Computed values

According to r2SCAN+rVV10, S-site F (next to 3 Hf) in HfSnS2Se2 (No. 156) (1-in-8 replacement) (remark: doubtful) has a total magnetic moment per cell of 0.250 μB and a largest local spin magnetic moment μ_spin of 0.024 μB.